underdense amorphous InGaZnO4 of density 5.24 g/cm³, O atom (bonded to 1 In and 2 Ga; 2.87 Å from the defect) at an O vacancy holding two H (charge 0; as two H on metals; the missing O was bonded to 2 In and 1 Ga; nearest metals Ga at 1.8 Å, In at 2.3 Å, In at 2.4 Å, Ga at 3.2 Å and Ga at 3.4 Å)
functional: r2SCAN
remark: not checked against measurements; a learned potential made the glass; with the core hole its sign may differ
ΔE_B(O 1s, initial state) with respect to the pristine-film O average: 0.48 eV
O 1s binding energy shift in the initial-state approximation, relative to the same atom without the defect: 0.08 eV